Calculated properties

Formula, Space group, Case, Theory, Result
Sc2O2S, P63/mmc, -, HSE, calculated electronic band gap 3.19 eV
Rh2B, #60, -, r²SCAN, volume per atom 11.9 Å³ per atom
ZnScGaS4, #82, -, r²SCAN, calculated electronic band gap 2.20 eV
Li2CuGaF6, #58, -, r2SCAN+D4, bulk modulus B0 70 GPa
Zn2Ge5N8, #11, -, r²SCAN, calculated Eg (direct) 1.98 eV
BiScCl6, P-31c, -, "r2SCAN with the gap of HSE06, with independent particles", "k (film, λ = 193 nm) 1.08; index of refraction of the film at 193 nm 2.16"
pyrite-type palladium(II) fluoride, -, temperature: 300, Boltzmann equation in r2SCAN, "mean relative phonon linewidth at 300 K (r2SCAN) 1.2 %; Wigner coherence term as a fraction of the total lattice thermal conductivity at 300 K (r2SCAN, Boltzmann transport) 2.45 %"
Mg4Sb2Te, R-3m, "temperature: 300, bands: hse06, carriers: electrons, doping: 19", perturbation theory (r2SCAN), electronic contribution to the dielectric constant as entered in AMSET 10.0
Y2Au6In, I4/mmm, -, r²SCAN, magnetic moment 0.00 Bohr magnetons per atom
Pb7Sb2F20, #44, -, r2SCAN+rVV10, density 7.35 g/cm3; energy relative to competing phases 24 meV/atom; atomization energy per atom 4.11 eV atom⁻¹
SrCuP3(001) slab, #19, -, r²SCAN, ionization energy 2.93 eV
Li2YZr2N4, #166, -, r²SCAN, density 5.49 g/cm3; energy relative to competing phases 9 meV/atom; atomization energy per atom 5.80 eV atom⁻¹; total DOS at the Fermi energy 0.11 per eV per atom
MgAg4Cd3, #229, -, r²SCAN, net transport spin polarization along the majority-spin direction 0.00 %; smallest unscreened plasma frequency for any polarisation direction 8.50 eV; largest plasma energy ħω_p along any direction 8.50 eV; ρλ product 9.9 10⁻¹⁶ Ω m²; best-axis ρλ product 9.9 10⁻¹⁶ Ω m²; (ρλ)_max (worst axis) 9.9 10⁻¹⁶ Ω m²
Ca4YAsS4, #71, -, r2SCAN+rVV10, ΔEf -2.29 eV atom⁻¹
Ni6PtO8, #225, temperature: 300, Boltzmann equation in r2SCAN+U, "r2SCAN+U BTE mode-averaged phonon linewidth normalized by frequency at 300 K 1.90 %; relative contribution of phonon coherences to the lattice thermal conductivity at 300 K (BTE, r2SCAN+U) 2.41 %"
YWB4, Cmmm, (110) surface, r2SCAN+rVV10, electron work function 4.43 eV